Q: What does r2SCAN give for B<sub>6</sub>Fe<sub>20</sub>Ga<sub>3</sub> in Fm-3m, no. 225?
A: The volume is 10.7 Å^3/atom.

Task: estimate the r2SCAN result for TiW2O6 in P21/c.
Answer: volume 10.9 Å^3/atom